Computed values

ZrTiZn2Si4 in P4mm (on the lattice of ZrTiCu2Si4) was studied in BLYP, where its computed VBM–CBM gap equals 0.00 eV. MoIr7 in Fm-3m was studied in BEEF-vdW, where its compression modulus equals 323 GPa. Within WC, BaMgBiH in P4/nmm is found to have a computed VBM–CBM gap of 0.63 eV. Within DFT-PBEsol, Pt2Au in P-3m1 is found to have an e-ph resistivity at 300 K (I ∥ ab) of 8.503 μΩ-cm, a ρc (phonon-limited, 300 K) of 9.421 μΩ-cm, a total EPC strength λ of 0.386 and a mean free path of electrons at 300 K of 8.514 nm. Within DFT-r2SCAN, Y5GaN6 in P2/m is found to have an average volume per atom of 13.9 Å^3/atom. MgHg2Se3 in Cmc21 was studied in PET-OMAD-S (machine-learned potential) (remark: without LO-TO splitting), where its highest phonon wavenumber at q = 0 (without LO–TO splitting) equals 272 cm⁻¹. LiLu2AuO2Te2 in P-4m2 was studied in DFT-PBEsol, where its compression modulus equals 78 GPa. Within DFT-r2SCAN, Li2HgCl4 in I-42m (at 0.5 GPa) is found to have a static εr of 6.2. Cd4SSe2Te in P-4m2 was studied in GAM, where its formation energy per atom equals -0.49 eV/atom. Within DFT-PBEsol, CsAuTeSe2 in C2/c is found to have a compression modulus of 17 GPa. Within DFT-PBEsol, CaCuGe in P63/mmc is found to have a computed VBM–CBM gap of 0.00 eV. Within DFT-PBEsol, RbAlO2 in I-42d is found to have a formation energy per atom of -2.57 eV/atom.